| Crystal | Space group | Case | Theory | Remark | E_bind (least tightly bound Li atom) [eV] | Extraction voltage of the most weakly bound Li atom [V] |
|---|---|---|---|---|---|---|
| Nd3Li3Te2O12 | Ia-3d | element: Li | PBEsol | may include the filling of a band | 5.47 | 5.47 |
| Li2KBO3 | Pmmn | element: Li | r²SCAN | may include the filling of a band | 4.25 | 4.25 |